AsCl5 (P21/c) / r2SCAN+D3(BJ) / formation energy -0.63 eV/atom
Ti2Br5F (Amm2, No. 38) / r2SCAN (remark: doubtful: it includes the strain energy of another functional's geometry) / formation energy -1.87 eV/atom
BiAsOS2 (P4/nmm, No. 129) / PBEsol+D3 (remark: doubtful: it includes the strain energy of another functional's geometry) / formation energy -0.65 eV/atom
Sc2Hf2Pd9Pt3 intermetallic (I4/mmm, No. 139) / PET-OMat-S (machine-learned potential) / formation energy -0.95 eV/atom